DFT results

At the r²SCAN+D3(BJ)-ATM level, a neutral Nb-on-Zr antisite in Zr2NbSi2 in P4/mbm (30-atom cell) shows a mean density of states in a window of roughly ±0.4 eV centred on E_F of 0.425 states/eV per atom.

At the DFT-PBEsol level, a substitutional Re impurity at the Cu site (Re_Cu) in PtCu3 in Pm-3m (on 1 of 24 sublattice sites) shows a mean density of states in a window of roughly ±0.4 eV centred on E_F of 0.436 states/eV per atom.

At the DFT-PBEsol level, PtGe2 in P-1 shows a mean density of states in a window of roughly ±0.4 eV centred on E_F of 0.409 states/eV per atom.

According to DFT-r2SCAN, a substitutional Mn impurity at the Mg site (Mn_Mg) in MgV2O4 in I4_1/amd (on 1 of 4 sublattice sites) (remark: not the ground state) has a mean density of states in a window of roughly ±0.4 eV centred on E_F of 0.439 states/eV per atom, a spin polarization P close to the Fermi level of 99.67 %, a net spin magnetisation per cell of 21 μB and a maximum atom-resolved spin moment of 4.160 μB.